First-principles data

Calculations on the AgAl2CuTe4 (100) surface in I-42m (slab thickness = 15.2 Å) with DFT (PBEsol) yield a surface energy σ of 0.8 J m-2.